At the r²SCAN level, an In atom (bonded to 5 O; 2.82 Å from the defect) at interstitial H (charge -1; as H on metal; nearest metals Zn at 1.7 Å, In at 2.0 Å, In at 2.8 Å, In at 3.0 Å and Zn at 3.1 Å) in amorphous indium gallium zinc oxide with an atomic ratio of In:Ga:Zn = 5:1:6 (remark: such values missed their lab check, which had only other elements; a learned potential made the glass; usually not the lowest form at this charge) shows a quadrupole coupling C_Q of ¹¹⁵In of -150 MHz and a field-gradient asymmetry η of 0.56.
At the LAK on r2SCAN geometries level, an In atom (bonded to 6 O; 3.98 Å from the defect) at an O vacancy holding one H (charge +1; as H on metal; the missing O was bonded to 1 In and 3 Zn; nearest metals In at 2.0 Å, Zn at 2.1 Å, Zn at 2.2 Å, Zn at 2.7 Å and Zn at 3.2 Å) in amorphous indium gallium zinc oxide with an atomic ratio of In:Ga:Zn = 3:1:1 (remark: such values missed their lab check, which had only other elements; a learned potential made the glass) shows a quadrupole coupling C_Q of ¹¹⁵In of 231 MHz.
According to LAK on r2SCAN geometries, an In atom (with a share of the trapped electrons; neighbours O at 2.14, 2.14 and 2.18 Å; nearest metal In at 2.96 Å; 1.87 Å from the defect) at an O vacancy (charge 0; the missing O was bonded to 3 In; nearest metals In at 1.9 Å, In at 2.0 Å, In at 3.0 Å, Zn at 3.3 Å and In at 3.6 Å) in amorphous InGaZnO4 of low density (4.75 g/cm³) (remark: such values missed their lab check, which had only other elements; a learned potential made the glass) has a quadrupole coupling C_Q of ¹¹⁵In of 123 MHz and a field-gradient asymmetry η of 0.79.
At the r²SCAN level, an In atom (bonded to 6 O at 2.08 to 2.39 Å) in amorphous indium gallium zinc oxide with an atomic ratio of In:Ga:Zn = 10:1:1 (melt-quench model no. 4, without defects) (remark: such values missed their lab check, which had only other elements; a learned potential made the glass) shows a quadrupole coupling C_Q of ¹¹⁵In of 277 MHz and a field-gradient asymmetry η of 0.67.
At the LAK on r2SCAN geometries level, an In atom (bonded to 5 O and 1 H; to 6 O without the defect; 2.34 Å from the defect) at an O vacancy holding one H (charge +1; as H on metal; the missing O was bonded to 3 In and 1 Zn; nearest metals In at 2.1 Å, In at 2.3 Å, Zn at 2.3 Å, In at 2.4 Å and Zn at 3.2 Å) in amorphous indium gallium zinc oxide with an atomic ratio of In:Ga:Zn = 4:2:3 (remark: such values missed their lab check, which had only other elements; a learned potential made the glass) shows a quadrupole coupling C_Q of ¹¹⁵In of -118 MHz.
At the HSE06 on r2SCAN geometries level, an In atom (with a share of the trapped electrons; neighbours O at 2.12, 2.16, 2.25, 2.25 and 2.26 Å; nearest metal In at 2.82 Å; 2.38 Å from the defect) at an O vacancy holding one H (charge -1; as H on metal; the missing O was bonded to 3 In and 1 Zn; nearest metals Zn at 1.7 Å, In at 2.1 Å, In at 2.4 Å, In at 2.5 Å and In at 3.5 Å) in amorphous indium gallium zinc oxide with an atomic ratio of In:Ga:Zn = 3:1:2 (remark: such values missed their lab check, which had only other elements; a learned potential made the glass; it may ionize in a larger cell; metals trap two of the electrons, and in HSE06 such forms are almost never as stable as charge +1) shows a quadrupole coupling C_Q of ¹¹⁵In of 185 MHz and a field-gradient asymmetry η of 0.78.
According to LAK on r2SCAN geometries, an In atom (bonded to 6 O at 2.05 to 2.63 Å) in amorphous indium gallium zinc oxide with an atomic ratio of In:Ga:Zn = 4:1:1 (melt-quench model no. 2, without defects) (remark: such values missed their lab check, which had only other elements; a learned potential made the glass) has a quadrupole coupling C_Q of ¹¹⁵In of 366 MHz.
According to LAK on r2SCAN geometries, an In atom (bonded to 5 O; to 6 O without the defect; 2.19 Å from the defect) at an O vacancy (charge +2; the missing O was bonded to 2 In and 1 Zn; nearest metals Zn at 2.1 Å, In at 2.2 Å, In at 2.3 Å, In at 3.3 Å and Zn at 3.5 Å) in amorphous indium gallium zinc oxide with an atomic ratio of In:Ga:Zn = 2:1:3 (remark: such values missed their lab check, which had only other elements; a learned potential made the glass; the sign means little, as η is near 1) has a quadrupole coupling C_Q of ¹¹⁵In of -192 MHz.
According to LAK on r2SCAN geometries, an In atom (bonded to 5 O at 2.11 to 2.24 Å) in amorphous InZnO_x (In/Zn = 1/1) (melt-quench model no. 4, without defects) (remark: such values missed their lab check, which had only other elements; a learned potential made the glass) has a quadrupole coupling C_Q of ¹¹⁵In of 175 MHz.
According to r²SCAN, an In atom (bonded to 5 O; 3.07 Å from the defect) at interstitial H (charge -1; as H on metal; nearest metals Ga at 1.8 Å, In at 1.9 Å, Ga at 2.8 Å, In at 3.1 Å and In at 3.3 Å) in amorphous indium gallium zinc oxide with an atomic ratio of In:Ga:Zn = 2:2:1 (remark: such values missed their lab check, which had only other elements; a learned potential made the glass; usually not the lowest form at this charge) has a quadrupole coupling C_Q of ¹¹⁵In of -202 MHz and a field-gradient asymmetry η of 0.78.
At the LAK on r2SCAN geometries level, an In atom (bonded to 6 O; 3.93 Å from the defect) at an O vacancy (charge +2; the missing O was bonded to 1 Ga and 3 Zn; nearest metals Zn at 2.1 Å, Ga at 2.3 Å, Zn at 2.5 Å, Zn at 2.6 Å and Zn at 3.1 Å) in amorphous indium gallium zinc oxide with an atomic ratio of In:Ga:Zn = 1:3:6 (remark: such values missed their lab check, which had only other elements; a learned potential made the glass; includes a lasting rearrangement of the glass) shows a quadrupole coupling C_Q of ¹¹⁵In of 138 MHz.
According to HSE06 on r2SCAN geometries, an In atom (bonded to 5 O; 3.64 Å from the defect) at an O vacancy holding one H (charge -1; as H on metal; the missing O was bonded to 3 In and 1 Ga; nearest metals In at 2.1 Å, Ga at 2.2 Å, In at 2.5 Å, In at 2.7 Å and In at 3.7 Å) in amorphous InGaO_x (In/Ga = 3/1) (remark: such values missed their lab check, which had only other elements; a learned potential made the glass; it may ionize in a larger cell; metals trap two of the electrons, and in HSE06 such forms are almost never as stable as charge +1) has a quadrupole coupling C_Q of ¹¹⁵In of 280 MHz.